Simulation summary

compound  space group  system  measured  functional  remark  result
CuRhSnSe4  Imma  Ir on the Rh site, 1 in 4  -  DFT (r2SCAN)  -  lattice parameter a 7.573 Å; cell length b 7.581 Å; unit-cell edge length c 10.63 Å; average distance from the dopant site to its 6 nearest neighbors 2.519 Å; lattice volume change on a per-atom basis 0.154 %
Sr6Ga5N  R-3c  -  a = 7.58, c = 40.413 Å (trigonal)  DFT (r2SCAN)  -  lattice parameter a 7.547 Å; unit-cell edge length c 40.29 Å
BaCu2In  R-3m  (11-20) surface plane, 9.0 Å film  -  HISS+SOC  -  WF 3.2 eV
K2VBr6  Fm-3m  (1 1 1) surface plane, 17.6 Å film  -  PBEsol+DMFT  -  largest paramagnetic-state d-shell local moment at long times 1.130 Bohr magnetons; largest equal-time local magnetic moment of any d shell 1.751 Bohr magnetons
La2CrFeB8  Amm2  -  -  DFT (r2SCAN)  -  magnetization M 0.2 μB/atom
Sc2BiTe  C2/m  -  -  DFT (r2SCAN)  -  bulk elastic modulus 64 GPa
Ag2Au6InSb  C2  -  -  r²SCAN-L  -  density of states within about 0.4 eV of the Fermi energy 0.271 states/eV per atom
TaMo6  R-3  Nb substituting for Ta, 1 in 5  -  hybrid DFT (HSE06)  -  density of states within about 0.4 eV of the Fermi energy 0.414 states/eV per atom
Mg3ZrCu4  R-3m  (10-10) surface, 6.4 Å film  -  hybrid DFT (HSE06)  doubtful: it includes the strain energy of another functional's geometry  surface energy 1.4 J/m2
Mg4Ta3MnN8  R-3m  C on the N site (next to 3 Mg and 3 Ta), 1 in 16  -  DFT-PBEsol  -  density of states within about 0.4 eV of the Fermi energy 0.311 states/eV per atom; spin polarisation near the Fermi level -32.36 %; M_tot per cell 3.119 Bohr magnetons; maximum local spin moment 1.633 Bohr magnetons
SbTaO4  Pnna  W on the Ta site, 1 in 8  -  DFT-PBEsol  -  substitution energy E_sub 3.3 eV
orthorhombic perovskite BaTiO3  -  Lu on the Ba site, 25% Lu  -  TM  doubtful: the moment doesn't fit the electron count, so bands are partly filled on this k-mesh  M_tot per cell 0.570 Bohr magnetons; maximum local spin moment 0.146 Bohr magnetons
ordered Cd0.625Zn0.375S0.875Se0.125  P3m1  neutral Cd monovacancy (site 3 of 5), 48-atom cell  -  DFT (r2SCAN)  -  average nearest-neighbor outward relaxation at the defect site -0.182 Å; maximum displacement of a host atom from its unrelaxed position 0.198 Å
thortveitite-type Y2Si2O7  -  Ge on the O site (site 3 of 3), 14.3% Ge  -  DFT (r2SCAN)  -  calculated widest band gap in the vicinity of the Fermi level 1.587 eV; calculated electronic gap between occupied and empty levels 1.587 eV
MnCl4  C2/c  neutral Cl self-interstitial, 30-atom cell  -  MGGAC  -  M_tot per cell 19.01 Bohr magnetons; maximum local spin moment 3.812 Bohr magnetons
Rh2Pt5  C2/m  (0 0 1) surface plane, 6.1 Å film  -  DFT (r2SCAN)  -  calculated band gap 0.0 eV